First-principles data

Si<sub>Ga</sub> in cubic Ga<sub>3</sub>AlP<sub>4</sub> (P-43m) (Δμ at the growth limit of lowest defect ΔH<sub>f</sub>) was studied in r2SCAN with HSE06 band edges, where its charge-state +1 formation energy (E<sub>F</sub> at the VB maximum) equals -0.98 eV, its charge-state 0 formation energy (E<sub>F</sub> at the VB maximum) equals 1.27 eV and its charge-state -1 formation energy (E<sub>F</sub> at the VB maximum) equals 3.93 eV.
A dilute Si impurity in L12 TiAl<sub>3</sub> was studied in r2SCAN (remark: it replaces Al; with a chemical potential of -0.22 eV for the replaced atom), where its solution enthalpy referenced to the pure solute element equals 0.34 eV.
a monoclinic Cu<sub>2</sub>Ga<sub>2</sub>TeSe<sub>3</sub>(001) slab (C2) (top layer Cu, then Te, from the bulk band edges) was studied in r2SCAN, where its EA equals 4.28 eV.
The (101) surface of ZrGa (I41/amd) (ending in Zr over Ga and Zr) was studied in r2SCAN, where its isotropic surface stress f (tensile positive) equals 1.1 N/m.
Within r2SCAN, the (001) surface of V9S8 (P1) (ending in V2S2 over S) is found to have an electron work function of 4.00 eV.
Within r2SCAN+rVV10, AuInTe2 (Pbcn) is found to have an exfoliation energy per unit area of 23.5 meV/Å², an energy of exfoliation of 115 meV atom⁻¹ and an exfoliation energy from a more stable stacking of 24.0 meV/Å².
Within r2SCAN+rVV10, an orthorhombic Ba<sub>3</sub>PtS<sub>2</sub>(010) slab (Immm) (top layer Ba<sub>3</sub>PtS<sub>2</sub>, then Ba<sub>3</sub>PtS<sub>2</sub>, from the bulk band edges) is found to have an EA of 2.13 eV.
Within r2SCAN+U+rVV10, tetragonal Ba<sub>2</sub>FeO<sub>3</sub>Br (P4/nmm) is found to have a ΔE<sub>f</sub> of -2.52 eV atom⁻¹.
Within r2SCAN, a CuMoO<sub>4</sub>-III(001) slab (P-1) (top layer O, then O and Mo) is found to have an isotropic surface stress f (tensile positive) of -1.0 N/m.
Within r2SCAN+U+rVV10, Fe(OH)Cl (P21/c) is found to have a monolayer thickness excluding van der Waals radii of 3.63 Å, an interlayer spacing in the crystal of 5.62 Å and a minimum interatomic separation between neighbouring layers of 2.22 Å.
Within HSE06, H<sub>i</sub> in hexagonal GaSe (P-6m2) is found to have a (+/−) CTL above the VBM of 0.87 eV and a (+/−) CTL below the CBM of 0.98 eV.
Within r2SCAN, Li<sub>i</sub> diffusion in rhombohedral LaAlO<sub>3</sub> (+1 charge state) (remark: this method missed its lab check) is found to have a migration barrier in all three dimensions of 0.66 eV.
A (110)-oriented surface of keutschite (AgCu<sub>2</sub>AsS<sub>4</sub>) (top layer S, then 2 Cu, from the bulk band edges) was studied in HSE06, where its EA equals 5.06 eV.
Within r2SCAN, the Sb<sub>Si</sub>–Sn<sub>Si</sub> pair in diamond cubic Si (Fd-3m) is found to have an E<sub>rel</sub> (lowest found at r = 3.85 Å, q = +1, zero at the nearest pair) of 0.05 eV, an E<sub>rel</sub> (lowest found at r = 4.52 Å, q = +1, zero at the nearest pair) of 0.01 eV and an E<sub>rel</sub> (lowest found at r = 5.45 Å, q = +1, zero at the nearest pair) of 0.02 eV.
Within r2SCAN+rVV10, a dilute P impurity in tetragonal SrMnBi<sub>2</sub> (I4/mmm) (remark: it replaces Bi; with a chemical potential of -0.29 eV for the replaced atom) is found to have a solution enthalpy referenced to the pure solute element of -1.04 eV.
Cl on O's site in CaC2O4 (Pmna) (site 4h at 0 0.47 0.18) was studied in r2SCAN with HSE06 band edges, where its 0–0 transition energy for hole capture starting from charge state 0 equals 2.57 eV, its lattice reorganization energy λ (h⁺ capture, initial q = 0) equals 1.15 eV, its mean phonon energy ħω for hole capture at q = 0 equals 138 meV, its classical energy barrier for hole capture by multiphonon emission at charge 0 equals 0.44 eV, its emission maximum assuming radiative hole capture by a center of charge 0 equals 1.42 eV and its luminescence band width at room temperature for capture of a hole by the defect with charge 0 equals 0.94 eV.
H<sub>i</sub> in orthorhombic YOF (Pnma) was studied in DD-RSH-CAM, where its (+/−) CTL above the VBM equals 5.16 eV and its (+/−) CTL below the CBM equals 3.34 eV.
Mg on Y's site in monoclinic Y2O3 (C2/m) (site 4i at 0.47 0 0.19) was studied in r2SCAN with HSE06 band edges, where its 300 K emission peak width (FWHM) for capture of a CBM electron by the 0 charge state equals 0.72 eV.
a cubic Y<sub>4</sub>AuAl<sub>12</sub>(110) slab (Im-3m) (top layer a half layer of Al, then 2 Al and Y<sub>2</sub>Al<sub>2</sub> and, on the other side, top layer a half layer of Al, then Y<sub>2</sub>AuAl<sub>2</sub>) was studied in r2SCAN, where its average surface formation energy equals 1.30 J/m² and its mean tensile surface stress averaged over in-plane directions equals 1.1 N/m.
Within HSE06, a trigonal LaMnSbO<sub>6</sub>(11-20) slab (P312) (top layer O, then O and O, from the bulk band edges) is found to have a VBM depth below vacuum of 8.21 eV.
a tetragonal BaMn<sub>2</sub>Sn<sub>2</sub>(101) slab (I4/mmm) (top layer a half layer of Ba, then Mn) was studied in r2SCAN, where its isotropic surface stress f (tensile positive) equals 0.2 N/m.
Within r2SCAN, neutral V<sub>Y</sub> in hexagonal Y<sub>5</sub>Sn<sub>3</sub> (P6<sub>3</sub>/mcm) (Wyckoff 4d, x = 1/3, y = 2/3, z = 0, yttrium-rich growth) is found to have a defect formation energy of 2.11 eV.
an orthorhombic YPdSi(010) slab (Pmmn) (top layer a half layer of Y, then Pd, Si, Pd, Si, 2 Y, Si, Pd, Si, Pd and 2 Y) was studied in r2SCAN, where its isotropic surface stress f (tensile positive) equals 1.2 N/m.
Zn vacancy in BiZn2VO6 (P-1) (site 2i at 0.28 0.91 0.59, in the growth that favours it most) was studied in r2SCAN with HSE06 band edges (remark: further charges may be stable), where its charge-state +4 formation energy (E<sub>F</sub> at the VB maximum) equals 2.13 eV, its charge-state +2 formation energy (E<sub>F</sub> at the VB maximum) equals 1.65 eV, its charge-state +1 formation energy (E<sub>F</sub> at the VB maximum) equals 2.72 eV, its charge-state 0 formation energy (E<sub>F</sub> at the VB maximum) equals 4.17 eV, its charge-state -1 formation energy (E<sub>F</sub> at the VB maximum) equals 4.75 eV and its charge-state -2 formation energy (E<sub>F</sub> at the VB maximum) equals 6.07 eV.
Sb<sub>Ge</sub> in monoclinic K<sub>2</sub>ZrGe<sub>2</sub>O<sub>7</sub> (C2/c) was studied in r2SCAN with HSE06 band edges (remark: further charges may be stable), where its (+/−) CTL above the VBM equals 3.70 eV and its (+/−) CTL below the CBM equals 2.24 eV.
Within r2SCAN+rVV10, Ba6RhIn (C2/m) is found to have an interlayer spacing in the crystal of 6.45 Å and a minimum interatomic separation between neighbouring layers of 4.24 Å.
A random solid solution of RuSi<sub>1−x</sub>Hf<sub>x</sub> (x = 0.767) (Pm-3m) was studied in r2SCAN, where its ΔE<sub>f</sub> equals -0.80 eV atom⁻¹.
V<sub>Sb</sub> in orthorhombic Mg<sub>2</sub>GaSbN<sub>4</sub> (Pmn2<sub>1</sub>) was studied in r2SCAN with HSE06 band edges, where its zero-phonon line for electron capture in charge state +3 equals 1.41 eV, its d<sub>FC</sub> (electron capture, initial charge state +3) equals 0.72 eV, its ⟨ħω⟩ (e⁻ capture, initial q = +3) equals 25 meV, its lower limit of the Huang-Rhys parameter for electron capture at q = +3 equals 28.4, its classical energy barrier to non-radiative electron capture by the defect in charge state +3 equals 0.17 eV and its E<sub>em</sub> (radiative e⁻ capture, initial charge +3) equals 0.69 eV.
Within HSE06, the Ge<sub>Si</sub>–Si<sub>C</sub> pair in 4H-SiC (remark: Ge_Si–Si_C(+1) can rearrange into a lower defect; shallow levels aren't counted) is found to have a highest charge state in which the defect is stable of 1 e.
Within r2SCAN+rVV10 with HSE06 band edges, La<sub>Ba</sub> in orthorhombic BaAg<sub>2</sub>GeSe<sub>4</sub> (I222) (Δμ at the growth limit of lowest defect ΔH<sub>f</sub>) is found to have a charge-state +1 formation energy (E<sub>F</sub> at the VB maximum) of 0.61 eV.
Within HSE06, the F<sub>O</sub>–N<sub>O</sub> pair in monoclinic InGaZnO<sub>4</sub> (P2/m) (ordered mixed crystal) (remark: F_O–N_O(+4) may not be converged) is found to have a total magnetic moment in charge state +4 of 2 μB.
La<sub>Ba</sub> in rhombohedral Ba<sub>2</sub>NH (R-3m) was studied in r2SCAN with HSE06 band edges (remark: further charges may be stable), where its (+/0) CTL below the CBM equals 0.00 eV.